Computed values

- Sc$_{2}$In$_{3}$ (Fdd2): r²SCAN ω$_{p}$ 3.04 eV, r.m.s. Fermi speed 3.49 ×10⁵ m/s, ρλ 19.6 ×10⁻¹⁶ Ω m², minimum unscreened plasma frequency 2.56 eV, highest plasma frequency ω$_{p}$ in any direction 3.33 eV, figure of merit ρλ along the optimal transport axis 15.7 ×10⁻¹⁶ Ω m²
- beryllium imide (P4/nmm): r2SCAN+rVV10 shifted to the HSE06 gap direct absorption onset at α = 1 μm⁻¹ 5.74 eV, calculated blueshift of the absorption onset from the bandgap 1.09 eV, direct absorption onset at α = 10 μm⁻¹ 7.14 eV, linear absorption coefficient (direct transitions, 589 nm) 0.00 per μm, ideal solar cell efficiency for a 0.5 μm thick absorber with direct absorption only 0.0 %